Compound, Space group, Case, Functional, Remark, Result
m-HfO₂, -, "complex of a sulfur-for-oxygen substitution and the oxygen vacancy (S_O–V_O), at the global minimum of its migration energy profile", r²SCAN, a rival form or path lies close; not checked against measurements, "lowest principal value of the elastic dipole (positive if it expands the crystal) (charge +2, Fermi level at the valence band top) 5.8 eV; middle principal value of the elastic dipole (positive if it expands the crystal) (charge +2, Fermi level at the valence band top) 12.6 eV; highest principal value of the elastic dipole (positive if it expands the crystal) (charge +2, Fermi level at the valence band top) 16.3 eV"
4H-SiC, P63mc, "N on C's site next to a vacancy of C, in its lowest form at each charge", r²SCAN, not checked against measurements, "lowest principal value of the elastic dipole (positive if it expands the crystal) (charge +1, Fermi level at the valence band top) -14.2 eV; middle principal value of the elastic dipole (positive if it expands the crystal) (charge +1, Fermi level at the valence band top) -13.4 eV; highest principal value of the elastic dipole (positive if it expands the crystal) (charge +1, Fermi level at the valence band top) 8.8 eV"
alpha-Al2O3, R-3c, "interstitial Cu, in its lowest form at each charge", DD-r2SCAN, not checked against measurements, "lowest principal value of the elastic dipole (positive if it expands the crystal) (charge +1, Fermi level at the valence band top) 11.4 eV; middle principal value of the elastic dipole (positive if it expands the crystal) (charge +1, Fermi level at the valence band top) 11.4 eV; highest principal value of the elastic dipole (positive if it expands the crystal) (charge +1, Fermi level at the valence band top) 29.4 eV"
beta-Ga₂O₃, "C2/m, monoclinic", "arsenic-for-oxygen substitution (As_O), ground-state configuration in each charge state", HSE06, not checked against measurements, "lowest principal value of the elastic dipole (positive if it expands the crystal) (charge +1, Fermi level at the valence band top) 9.8 eV; middle principal value of the elastic dipole (positive if it expands the crystal) (charge +1, Fermi level at the valence band top) 23.2 eV; highest principal value of the elastic dipole (positive if it expands the crystal) (charge +1, Fermi level at the valence band top) 26.0 eV"
body-centered cubic Nb, -, "complex of a substitutional copper impurity and the vacancy (Cu_Nb–V_Nb), at the global minimum of its migration energy profile", r²SCAN, the same calculation in PBEsol missed its lab check, lowest principal value of the elastic dipole (positive if it expands the crystal) -16.2 eV; middle principal value of the elastic dipole (positive if it expands the crystal) -16.2 eV; highest principal value of the elastic dipole (positive if it expands the crystal) -13.7 eV
BN, F-43m, "vacancy of B next to a vacancy of N, in its lowest form at each charge", HSE06, not checked against measurements, lowest principal value of the elastic dipole (positive if it expands the crystal) (charge 0) -2.2 eV; middle principal value of the elastic dipole (positive if it expands the crystal) (charge 0) 15.5 eV; highest principal value of the elastic dipole (positive if it expands the crystal) (charge 0) 15.5 eV
monoclinic ZrO₂, -, "arsenic-for-oxygen substitution (As_O), ground-state configuration in each charge state", r²SCAN, not checked against measurements, "lowest principal value of the elastic dipole (positive if it expands the crystal) (charge -1, Fermi level at the valence band top) -1.6 eV; middle principal value of the elastic dipole (positive if it expands the crystal) (charge -1, Fermi level at the valence band top) 12.4 eV; highest principal value of the elastic dipole (positive if it expands the crystal) (charge -1, Fermi level at the valence band top) 28.0 eV"
diamond cubic Si, Fd-3m, "Al on Si's site next to As on Si's site, in its lowest form at each charge", r²SCAN, -, lowest principal value of the elastic dipole (positive if it expands the crystal) (charge 0) 3.8 eV; middle principal value of the elastic dipole (positive if it expands the crystal) (charge 0) 4.4 eV; highest principal value of the elastic dipole (positive if it expands the crystal) (charge 0) 4.4 eV
periclase (MgO), -, "germanium interstitial (Geᵢ), at the global minimum of its migration energy profile", PBEsol, not checked against measurements, lowest principal value of the elastic dipole (positive if it expands the crystal) (charge 0) 31.6 eV; middle principal value of the elastic dipole (positive if it expands the crystal) (charge 0) 31.6 eV; highest principal value of the elastic dipole (positive if it expands the crystal) (charge 0) 46.0 eV
zinc-blende SiGe, F-43m, "interstitial P, an ordered alloy, in the lowest form on its migration path", DD-r2SCAN, a rival form or path lies close; not checked against measurements, "lowest principal value of the elastic dipole (positive if it expands the crystal) (charge +1, Fermi level at the valence band top) 6.8 eV; middle principal value of the elastic dipole (positive if it expands the crystal) (charge +1, Fermi level at the valence band top) 10.5 eV; highest principal value of the elastic dipole (positive if it expands the crystal) (charge +1, Fermi level at the valence band top) 19.7 eV"
B31 NiSi, -, silicon on the nickel site (Si_Ni), RPBE, not checked against measurements, lowest principal value of the elastic dipole (positive if it expands the crystal) 3.4 eV; middle principal value of the elastic dipole (positive if it expands the crystal) 5.5 eV; highest principal value of the elastic dipole (positive if it expands the crystal) 9.7 eV
ZrSiO4, I41/amd, "vacancy of O next to a vacancy of O, in its lowest form at each charge", r²SCAN, the supercell may bias an open shell's anisotropy; not checked against measurements, "lowest principal value of the elastic dipole (positive if it expands the crystal) (charge +1, Fermi level at the valence band top) -9.3 eV; middle principal value of the elastic dipole (positive if it expands the crystal) (charge +1, Fermi level at the valence band top) -4.6 eV; highest principal value of the elastic dipole (positive if it expands the crystal) (charge +1, Fermi level at the valence band top) 0.2 eV"
wurtzite GaN, "P6₃mc, hexagonal", "complex of a fluorine-for-nitrogen substitution and a fluorine-for-nitrogen substitution (F_N–F_N), ground-state configuration in each charge state", HSE06, not checked against measurements, "lowest principal value of the elastic dipole (positive if it expands the crystal) (charge +2, Fermi level at the valence band top) 7.2 eV; middle principal value of the elastic dipole (positive if it expands the crystal) (charge +2, Fermi level at the valence band top) 12.7 eV; highest principal value of the elastic dipole (positive if it expands the crystal) (charge +2, Fermi level at the valence band top) 23.8 eV"
wurtzite AlN, P63mc, "interstitial Li, in the lowest form on its migration path", HSE06, not checked against measurements, "lowest principal value of the elastic dipole (positive if it expands the crystal) (charge +1, Fermi level at the valence band top) 2.3 eV; middle principal value of the elastic dipole (positive if it expands the crystal) (charge +1, Fermi level at the valence band top) 2.3 eV; highest principal value of the elastic dipole (positive if it expands the crystal) (charge +1, Fermi level at the valence band top) 10.0 eV"
InGaZnO₄, "P2/m, monoclinic", "complex of the oxygen vacancy and the zinc vacancy (V_O–V_Zn), no cation disorder, lowest-energy defect geometry at each charge", HSEsol, the supercell may bias an open shell's anisotropy; not checked against measurements, "lowest principal value of the elastic dipole (positive if it expands the crystal) (charge +1, Fermi level at the valence band top) -2.2 eV; middle principal value of the elastic dipole (positive if it expands the crystal) (charge +1, Fermi level at the valence band top) 1.5 eV; highest principal value of the elastic dipole (positive if it expands the crystal) (charge +1, Fermi level at the valence band top) 6.8 eV"
hexagonal La2O3, P-3m1, "interstitial Ni, in the lowest form on its migration path", HSE06, not checked against measurements, lowest principal value of the elastic dipole (positive if it expands the crystal) (charge 0) 12.3 eV; middle principal value of the elastic dipole (positive if it expands the crystal) (charge 0) 15.7 eV; highest principal value of the elastic dipole (positive if it expands the crystal) (charge 0) 21.0 eV
α-quartz SiO2, P3221, "P on Si's site next to a vacancy of O, in its lowest form at each charge", HSE06, not checked against measurements, "lowest principal value of the elastic dipole (positive if it expands the crystal) (charge +1, Fermi level at the valence band top) -12.9 eV; middle principal value of the elastic dipole (positive if it expands the crystal) (charge +1, Fermi level at the valence band top) -4.7 eV; highest principal value of the elastic dipole (positive if it expands the crystal) (charge +1, Fermi level at the valence band top) 0.3 eV"
CuAu-type InGaAs₂, -, "hydrogen interstitial (Hᵢ), ordered alloy, at the energy minimum of the migration path", HSE06, a rival form or path lies close; not checked against measurements, "lowest principal value of the elastic dipole (positive if it expands the crystal) (charge +1, Fermi level at the valence band top) 3.2 eV; middle principal value of the elastic dipole (positive if it expands the crystal) (charge +1, Fermi level at the valence band top) 5.1 eV; highest principal value of the elastic dipole (positive if it expands the crystal) (charge +1, Fermi level at the valence band top) 9.6 eV"
zinc-blende ZnS, -, "complex of a chlorine-for-sulfur substitution and the sulfur vacancy (Cl_S–V_S), at the global minimum of its migration energy profile", PBEsol, a rival form or path lies close; not checked against measurements, "lowest principal value of the elastic dipole (positive if it expands the crystal) (charge +1, Fermi level at the valence band top) -8.3 eV; middle principal value of the elastic dipole (positive if it expands the crystal) (charge +1, Fermi level at the valence band top) -4.0 eV; highest principal value of the elastic dipole (positive if it expands the crystal) (charge +1, Fermi level at the valence band top) -1.5 eV"
HfZrO₄, "Pc, monoclinic", "hafnium vacancy (V_Hf), alloy with ordered site occupancies, energetically preferred defect structure taken separately for each charge", DD-r2SCAN, not checked against measurements, "lowest principal value of the elastic dipole (positive if it expands the crystal) (charge -4, Fermi level at the valence band top) 6.3 eV; middle principal value of the elastic dipole (positive if it expands the crystal) (charge -4, Fermi level at the valence band top) 20.1 eV; highest principal value of the elastic dipole (positive if it expands the crystal) (charge -4, Fermi level at the valence band top) 21.0 eV"
wurtzite ZnO, "P6₃mc, hexagonal", "complex of a sodium-for-zinc substitution and the hydrogen interstitial (Na_Zn–Hᵢ), ground-state configuration in each charge state", DD-r2SCAN, not checked against measurements, lowest principal value of the elastic dipole (positive if it expands the crystal) (charge 0) 8.3 eV; middle principal value of the elastic dipole (positive if it expands the crystal) (charge 0) 8.7 eV; highest principal value of the elastic dipole (positive if it expands the crystal) (charge 0) 9.3 eV
fluorite CaF₂, -, "complex of an oxygen-for-fluorine substitution and the hydrogen interstitial (O_F–Hᵢ), ground-state configuration in each charge state", r²SCAN, the pair may not be bound; not checked against measurements, "lowest principal value of the elastic dipole (positive if it expands the crystal) (charge +2, Fermi level at the valence band top) 7.7 eV; middle principal value of the elastic dipole (positive if it expands the crystal) (charge +2, Fermi level at the valence band top) 8.6 eV; highest principal value of the elastic dipole (positive if it expands the crystal) (charge +2, Fermi level at the valence band top) 11.1 eV"
B20 CoSi, P213, Sn on Si's site, RPBE, not checked against measurements, lowest principal value of the elastic dipole (positive if it expands the crystal) 12.3 eV; middle principal value of the elastic dipole (positive if it expands the crystal) 12.3 eV; highest principal value of the elastic dipole (positive if it expands the crystal) 16.8 eV
beta-Si3N4, P63/m, "interstitial Au, in the lowest form on its migration path", r²SCAN, not checked against measurements, "lowest principal value of the elastic dipole (positive if it expands the crystal) (charge -1, Fermi level at the valence band top) 7.4 eV; middle principal value of the elastic dipole (positive if it expands the crystal) (charge -1, Fermi level at the valence band top) 9.3 eV; highest principal value of the elastic dipole (positive if it expands the crystal) (charge -1, Fermi level at the valence band top) 9.3 eV"
3C-GaP, -, "complex of a silicon-for-gallium substitution and the hydrogen interstitial (Si_Ga–Hᵢ), ground-state configuration in each charge state", DD-r2SCAN, the pair may not be bound; not checked against measurements, "lowest principal value of the elastic dipole (positive if it expands the crystal) (charge +2, Fermi level at the valence band top) 3.6 eV; middle principal value of the elastic dipole (positive if it expands the crystal) (charge +2, Fermi level at the valence band top) 3.9 eV; highest principal value of the elastic dipole (positive if it expands the crystal) (charge +2, Fermi level at the valence band top) 9.0 eV"
cubic Y2O3, Ia-3, "interstitial O next to interstitial O, in its lowest form at each charge", DD-r2SCAN, not checked against measurements, lowest principal value of the elastic dipole (positive if it expands the crystal) (charge 0) 4.9 eV; middle principal value of the elastic dipole (positive if it expands the crystal) (charge 0) 16.5 eV; highest principal value of the elastic dipole (positive if it expands the crystal) (charge 0) 20.3 eV
C, Fd-3m, "interstitial Pd, in the lowest form on its migration path", PBEsol, the same calculation in r2SCAN missed its lab check, lowest principal value of the elastic dipole (positive if it expands the crystal) (charge 0) 43.4 eV; middle principal value of the elastic dipole (positive if it expands the crystal) (charge 0) 55.1 eV; highest principal value of the elastic dipole (positive if it expands the crystal) (charge 0) 93.8 eV